Calculated properties

We ran DFT-LDA on the (0001) surface of Hf (P6/mmm) (16.2 Å film) and found that its surface energy is 1.94 J/m². We ran PBE+D3(BJ) on the (010) surface of InTe (C2/m) (4.4 Å film) and found that its ionization energy is 5.06 eV. We ran PW91 on a Pb3Se2Te(100) slab (Immm) (6.7 Å film) and found that its calculated band gap is 0.00 eV. When willemite-II Si3N4 is calculated with GGA-PBEsol, the electron effective mass is 0.60 electron masses. In experiments on Si3N4 (amorphous), the electron mass is 0.5 m_e (film, approximate value). We ran GGA-PBE on a v_{Hf}^{0} center (site 1 of 3) in Hf3Ti2NbN6 (Pm) (24-atom cell) and found that its density of states within about 0.4 eV of the Fermi level is 0.334 states/eV per atom. When Sr2HfZrS2O4 (I4/m) is calculated with BLYP (remark: doubtful), the hole mass (harmonic mean over directions) is 3.594 m_e. When a 2D sheet of alpha-TiCl3 (1 layer) is calculated with HSE, the calculated band gap is 2.64 eV. When the (010) face of arsenopyrite (FeAsS) (14.0 Å film) is calculated with GGA-PBE (remark: doubtful), the electron affinity is 4.66 eV. When a NiAs-type ScTe(10-10) slab (14.0 Å film) is calculated with GGA-PBE, the density of states within about 0.2 eV of the Fermi level is 0.743 states/eV per atom. We ran RPBE on the (100) surface of Cu3In2AlO6 (C2/m) (15.2 Å film) and found that its ionization energy is 4.72 eV. We ran DFT-LDA on an orthorhombic NiGe(010) slab (5.2 Å film) and found that its density of states within about 0.4 eV of the Fermi level is 0.576 states/eV per atom. We ran r²SCAN on a GeAs(100) slab (I4mm) (13.1 Å film) and found that its work function is 5.00 eV.